We ran DFT (PBEsol) on CeTh2O4Se2 (I4mm) (temperature: 300) and found that its mean relative phonon linewidth at 300 K (BTE, PBEsol) is 1.7 % and its MFP above which phonons contribute half of κ_L at 300 K from the Boltzmann transport equation with PBEsol is 29.1 nm.